First-principles data

HSE06 ΔSCF on r²SCAN geometries run on amorphous phase of In-Ga-Zn-O with 4:2:3 cation stoichiometry, O atom (of a hydroxyl; neighbours Zn at 2.10 Å (which has 4 O), In at 2.16 Å (6 O), In at 2.25 Å (6 O); H at 0.989 Å; 0.99 Å from the defect) at interstitial H (charge +1; as a hydroxyl; nearest metals Zn at 2.4 Å, Zn at 2.5 Å, Ga at 2.6 Å, In at 2.7 Å and In at 2.8 Å) (remark: a learned potential made the glass; without the cell's charged background, about 0.2 eV higher per unit of positive charge) finished: O 1s core-level shift (CLS) from the mean O binding energy in the pristine film = 1.20 eV
ωB97M-V/SMD//B3LYP-D4 run on Si–Si cleavage through HF-assisted water attack on Si(SiH3)2(OH)-SiH3 (a molecular model of silicon) in aqueous solution, 3 additional explicit water molecules, 1 M etchant, associative mechanism (remark: this method missed its lab check) finished: Gibbs free energy of activation ΔG‡ at 25 °C for the greatest climb from the reactants or any previously reached minimum = 125.6 kJ mol⁻¹, decadic logarithm of the Eyring–Polanyi rate per bond in s⁻¹ at 25 °C with etchant at 1 mol dm⁻³ = -9.2, decimal logarithm of the second-order Eyring rate coefficient per bond in dm³ mol⁻¹ s⁻¹ at 25 °C and infinite dilution = -9.2
HSE06 on r²SCAN geometries run on cubic BN [F-43m, cubic], shear displacement of 1/2[1-10] across the (111) slip plane, shuffle set, free-electron concentration of 2×10²⁰ cm⁻³ (remark: not checked against measurements) finished: unstable stacking fault energy γ_usf with relaxation only normal to the slip plane = 7659 mJ/m²
transition-state theory on rev-vdW-DF2//r²SCAN+rVV10 run on clean Ge(001) 2×1, reaction SiH3CH3(g) → SiH2CH3* + H* (dissociative adsorption) at neighbouring atoms of two dimers in one row (bare Ge and bare Ge), cell cross-section 2.56 nm² parallel to the surface (remark: r2SCAN+rVV10 missed its lab check on barriers) finished: base-10 logarithm of the per-site rate (s⁻¹, per free site) of barrier crossing from the gas at 1 Torr and 300 °C = -0.3, base-10 logarithm of the per-site rate (s⁻¹, per free site) of barrier crossing from the gas at 1 Torr and 400 °C = 0.0, base-10 logarithm of the per-site rate (s⁻¹, per free site) of barrier crossing from the gas at 1 Torr and 500 °C = 0.3, common logarithm of the rate constant in s⁻¹ for the adsorbed reactant to cross the barrier at 300 °C = 6.9, common logarithm of the rate constant in s⁻¹ for the adsorbed reactant to cross the barrier at 400 °C = 7.7, common logarithm of the rate constant in s⁻¹ for the adsorbed reactant to cross the barrier at 500 °C = 8.2